Simulation summary

formula, case, method, remark, EB(Hf 4f7/2) − EB(substrate Hf 4f7/2) [eV]
surface-fluorinated (1̄11)-oriented monoclinic HfO₂ (fluorine areal density 18.3 nm⁻²), "surface Hf atom (bonded to 4 F and 4 O; 2.2 Å below the adsorbate-free surface's top heavy atom) beside intact adsorbed trisilylamine, surface coverage 0.76 nm⁻²", PBEsol ΔSCF on r2SCAN+rVV10 geometries, "its lab check passed, but had no case like this; the surface is metastable, as it has a lower form; a bond of the surface opens; less sure for a transition metal in a compound", 0.93